crystal  space group  case  method  remark  result
gaseous ReCl5  -  name: rhenium pentachloride  r2SCAN-D4//ωB97X-D3(BJ)  not checked against measurements  vertical ionisation energy (VIE) 9.04 eV; adiabatic ionization potential 9.17 eV; E(neutral) − E(anion) with both at the neutral equilibrium geometry 3.07 eV; adiabatic electron affinity 3.61 eV; first VDE of the corresponding monoanion 4.06 eV
atomic P adsorbed on Si-terminated IrSi(011) (axes b < a < c)  -  in-plane cell area 1.57 nm²  rev-vdW-DF2  -  electron work function at a surface coverage of 10.2 nm⁻² 4.91 eV; q_Bader per adsorbate (average, 10.2 nm⁻²) -0.12 e; electron work function at a surface coverage of 10.8 nm⁻² 4.96 eV; q_Bader per adsorbate (average, 10.8 nm⁻²) -0.12 e; electron work function at a surface coverage of 15.3 nm⁻² 4.93 eV; q_Bader per adsorbate (average, 15.3 nm⁻²) -0.10 e
δ-MoN  P63mc  -  r2SCAN+rVV10//rev-vdW-DF2  not checked against measurements  harmonic formation free energy at 200 °C relative to solid Mo and gaseous N2 at 1 bar -0.373 eV per atom; harmonic formation free energy at 300 °C relative to solid Mo and gaseous N2 at 1 bar -0.328 eV per atom; harmonic formation free energy at 400 °C relative to solid Mo and gaseous N2 at 1 bar -0.284 eV per atom
interstitial Co atom in amorphous hydrogenated silicon carbonitride, a-SiCN:H, containing 39 at.% H  -  charge q = -1, EF − E_VBM = Eg/2, mean of the per-cell minimum-energy sites  DD-PBE0 on r2SCAN geometries  not checked against measurements; the glass is a bond-switching model; an electronic state is unsure; this method may prefer other sites  solution energy relative to an isolated Co atom -0.34 eV
gas-phase dissociative electron attachment e⁻ + Ir(allyl)(CO) → Ir(allyl)⁻ + CO  -  -  r2SCAN-D4//ωB97X-D3(BJ)  not checked against measurements  0 K thermochemical threshold energy 2.09 eV
Gd-doped layered hexagonal Ga0.75Sc0.25N (2.08% of cation sites, layers held flat)  -  stress-free, Ga35Sc12GdN48 SQS supercell, one configuration  r²SCAN  not checked against measurements  lattice parameter a 3.434 Å; c lattice parameter 4.605 Å
a 6-atom Ir cluster on bare wurtzite ZnO(10-10)  -  unreacted with the surface  r2SCAN+rVV10  this method missed its lab check; a larger cell may hold a lower, longer shape; rests on an intact structure that is metastable against reacting with the surface; the flat form isn't level  energy of the heaped or upright form less the flat-lying form 0.06 eV
interstitial H near the interface of pseudomorphic Si0.75Ge0.25 on Si(001)  -  1.3 Å into the Si from interface 1, bonded to 2 Si at charge +1, bonded to 1 Si at charge -1  HSE  one site in one model; this method missed its lab check; includes rebonding  mass-weighted atomic displacement on charge capture or emission, ΔQ (+1/-1) 5.0 amu^½ Å
bixbyite In2O3  Ia-3  interstitial Zn, in the lowest form on its migration path  r²SCAN  not checked against measurements  algebraically smallest eigenvalue of Pij, the elastic dipole tensor, in the +2 charge state with EF at the valence-band edge (positive if the crystal expands) 7.5 eV; intermediate principal value of the elastic dipole tensor (positive = expansive) for charge state +2, Fermi level at the VBM 7.5 eV; P1 in the +2 charge state for EF = Ev (elastic dipole principal values ordered P1 ≥ P2 ≥ P3, positive for dilatation of the crystal) 11.7 eV
Si(100)-(2×1), with one H on each dimer atom  -  N atom (in C6H19AlN3; bonded to 2 C and Al; one of 2 alike) of reacted Al(NMe2)3 (turned into C6H19AlN3 (with H from the slab, on Si)), coverage 0.85 per nm²  PBEsol ΔSCF on r2SCAN+rVV10 geometries  its lab check passed, but had no case like this; other products may be lower  N 1s core-level binding energy (CLBE, from the surface's pre-adsorption vacuum level, aligned to one measured peak) 402.48 eV
a shorted capacitor of monoclinic (P21/c) ZrO2 (001) between Ru(0001) electrodes  -  8 cation planes thick, clamped to the polar phase's lattice, twofold axis a along the polar phase's long axis, hcp Ru strained to fit the film, abrupt single-domain model  r2SCAN+rVV10  not checked against measurements; the electrode is strained by up to 5.5%  energy difference ΔE with respect to the equivalent polar-film capacitor -21 meV per formula unit; part of the energy relative to the polar capacitor that comes from the two interfaces and the field 0.09 J/m²
freestanding (112)-oriented tetragonal Hf0.5Zr0.5O2 (P42/nmc) thin film with a thickness of 8 cation layers  -  5 H2O adsorbed on each side of the slab per 37 Å² cell, Hf and Zr on alternating planes, indexed to a 3.6 × 3.6 × 5.2 Å bulk cell  r2SCAN+rVV10  not checked against measurements; the film left that phase as it relaxed, and what it became depends on the search  mean metal–ligand bond distance ⟨d⟩ in metal layer 1 numbered from the surface and averaged over the two faces 2.133 Å; mean metal–ligand bond distance ⟨d⟩ in metal layer 2 numbered from the surface and averaged over the two faces 2.128 Å; mean metal–ligand bond distance ⟨d⟩ in metal layer 3 numbered from the surface and averaged over the two faces 2.137 Å; mean metal–ligand bond distance ⟨d⟩ in metal layer 4 numbered from the surface and averaged over the two faces 2.135 Å
gas-phase dissociative ionization e⁻ + SiHEt2 → SiEt2 + H⁺ + 2 e⁻  -  -  CCSD(T)//ωB97X-D3(BJ)  not checked against measurements  0 K thermochemical threshold energy 16.38 eV
Au2Al  Pnma  r2SCAN structure, axes b < a < c  r2SCAN + spin-orbit coupling + Boltzmann transport with a constant mean free path  not checked against measurements  relative resistivity change in a transverse magnetic field (orbital effect, averaged over three axes, B times mean free path of 100 T nm) 4.5 %; relative resistivity change in a transverse magnetic field (orbital effect, averaged over three axes, B times mean free path of 1000 T nm) 88 %; longitudinal orbital magnetoresistance Δρ/ρ at Bℓ = 100 T nm, averaged over three axes 1.6 %; longitudinal orbital magnetoresistance Δρ/ρ at Bℓ = 1000 T nm, averaged over three axes 26 %
N-terminated ε-TaN(10-11) with an adsorbed layer of NH2  -  in-plane cell area 1.12 nm²  rev-vdW-DF2  not checked against measurements; at best metastable in rev-vdW-DF2; a forced packing, past saturation  average formation energy per adsorbate with respect to NH3 and H2 gases, 14.3 adsorbates/nm² -0.31 eV
non-crystalline In-Zn oxide of metal composition In:Zn = 1:1  -  O atom (bonded to 2 In and 2 Zn; 2.80 Å from the defect) at interstitial H (charge -1; as H on metal; nearest metals Zn at 1.7 Å, In at 1.8 Å, Zn at 2.5 Å, In at 2.8 Å and Zn at 3.3 Å)  r²SCAN  not checked against measurements; a learned potential made the glass; usually not the lowest form at this charge; without the cell's charged background, about 0.2 eV higher per unit of positive charge; with the core hole its sign may differ  initial-state ΔBE(O 1s) vs. the O mean in the defect-free film -0.04 eV; ΔEB(O 1s, initial state) with respect to the same site in the defect-free cell 0.03 eV